Computed values

We ran hybrid DFT (HSE06) on the (11-2) facet of monoclinic Pr(SO4)Cl (space group P21/c, #14) (O-terminated, with O beneath, from the bulk band edges) (remark: 4f levels left out) and found that its electron affinity is 2.6 eV.

We ran hybrid DFT (HSE06) on the (11-1) surface of K3Ta2S11 (space group C2/c) (ending in KS over KS and S, from the bulk band edges) and found that its electron affinity is 2.5 eV.

We ran DFT (r2SCAN) on the (10-1) facet of monoclinic Na2Pr4O2Cl9 (space group P21/m, #11) (terminated by 2 Cl, with Cl beneath, from the bulk band edges) (remark: 4f levels left out) and found that its electron affinity is 2.4 eV.

We ran hybrid DFT (HSE06) on the (10-14) facet of rhombohedral Tl2Zr3OF12 (space group R-3m, #166) (terminated by half a plane of F, with half a plane of F and F beneath, from the bulk band edges) and found that its electron affinity is 2.7 eV.

We ran DFT (r2SCAN) on the (011) facet of orthorhombic LaY7O12 (space group I212121, #24) (Y-terminated, with O beneath, from the bulk band edges) and found that its electron affinity is 0.7 eV.

We ran DFT (r2SCAN) on the (01-12) surface of Ca4RuO6 (space group R-3c) (ending in O over Ca, from the bulk band edges) and found that its electron affinity is 3.8 eV.

We ran DFT (r2SCAN) on the (10-1) facet of triclinic Cu2InAlSeS3 (space group P1, #1) (S-terminated, with Al beneath, from the bulk band edges) and found that its electron affinity is 4.6 eV.

Experimentally, Cu2O (cuprite, Pn-3m) has an electron affinity of 3.3 eV (approximate). We ran DFT (r2SCAN) on the (101) surface of Cu2O (space group I41/amd) (ending in Cu over Cu and O, from the bulk band edges) and found that its electron affinity is 4.6 eV.

We ran DFT (r2SCAN) on the (001) surface of MgWO4 (space group P2/c) (ending in O over O and MgW, from the bulk band edges) and found that its electron affinity is 4.5 eV.

When the (10-14) facet of calcite-type indium orthoborate (space group R-3c, #167) (O-terminated, with InBO beneath, from the bulk band edges) is calculated with hybrid DFT (HSE06), the electron affinity is 3.8 eV.

We ran r2SCAN+U on the (010) facet of α-manganese(II) molybdate (terminated by 2 O (out of 6 O), with Mn, half a plane of Mo, 4 O (out of 6 O) and Mn2Mo2O4 beneath, from the bulk band edges) and found that its electron affinity is 3.2 eV.

We ran hybrid DFT (HSE06) on the (10-10) surface of InAlO3 (space group P63/mmc) (ending in AlO2 over In2O2, from the bulk band edges) and found that its electron affinity is 2.9 eV.

We ran r2SCAN+rVV10 on the (101) facet of tetragonal Cu2InAlTe4 (space group I-4, #82) (Te-terminated, with In beneath, from the bulk band edges) and found that its electron affinity is 3.9 eV.

When the (001) surface of BaGd2PdO5 (space group P4/mbm) (ending in half a plane of O over BaPd, from the bulk band edges) is calculated with hybrid DFT (HSE06), the electron affinity is 2.4 eV.

We ran DFT (r2SCAN) on the (10-1) surface of Cs2KRh(CN)6 (space group P21/c) (ending in N over CN and CN, from the bulk band edges) and found that its electron affinity is 2.1 eV.

When the (10-10) facet of hexagonal Cs2NaC6N9 (space group P63/m, #176) (N-terminated, with Cs2C2N2 beneath, from the bulk band edges) is calculated with DFT (r2SCAN), the electron affinity is 0.8 eV.

When the (001) facet of tetragonal Zn2TeSe (space group P-4m2, #115) (terminated by half a plane of Zn, with Se beneath, from the bulk band edges) is calculated with r2SCAN+rVV10, the electron affinity is 3.9 eV.

When the (001) facet of triclinic Tl4Ta2S11 (space group P-1, #2) (S-terminated, with Tl beneath, from the bulk band edges) is calculated with r2SCAN+rVV10, the electron affinity is 3.6 eV.

We ran r2SCAN+rVV10 on the (100) surface of Te2SeO7 (space group Pmn21) (ending in O (out of TeO) over Te (out of TeO), O, SeO3, O, TeO, TeO and O, from the bulk band edges) and found that its electron affinity is 3.4 eV.

We ran r2SCAN+U on the (103) surface of BaYFe2O5 (space group P4/mmm) (ending in O over Fe, O, YO0.5 (out of YO) and O, from the bulk band edges) and found that its electron affinity is 3.5 eV.

We ran DFT (r2SCAN) on the (111) facet of cubic MgSc2O4 (space group Fd-3m, #227) (terminated by half a plane of Sc, with Mg beneath, from the bulk band edges) and found that its electron affinity is 0.1 eV.

When the (100) facet of tetragonal TiGeO4 (space group I-4m2, #119) (TiGeO4-terminated, with TiGeO4 beneath, from the bulk band edges) is calculated with hybrid DFT (HSE06), the electron affinity is 4.2 eV.

When the (001) surface of Sc2V3O8 (space group P-1) (ending in Sc over 2 O, from the bulk band edges) is calculated with hybrid DFT (HSE06), the electron affinity is 0.6 eV.

We ran hybrid DFT (HSE06) on the (001) facet of tetragonal Hf3TiO8 (space group I-42m, #121) (terminated by 2 O, with HfTi beneath, from the bulk band edges) and found that its electron affinity is 3.6 eV.